- monoclinic zirconia, chlorine atom occupying an oxygen lattice site next to a nitrogen atom occupying an oxygen lattice site, charge +1, spin 1/2, on the O site with 3 Zr at a mean 2.09 Å and the O site with 3 Zr at a mean 2.09 Å, about C1 symmetry, nucleus: Zr with 6 O at 2.06 to 2.30 Å and 1 N at 2.16 Å, 2.16 Å from the atom with the most spin: PBEsol on HSE06 geometries (remark: this charge is never the stable one; the isotropic part is numerically unsure by about 3 MHz; the isotropic part lacks core polarization) ⁹¹Zr isotropic hyperfine coupling constant 10.2 MHz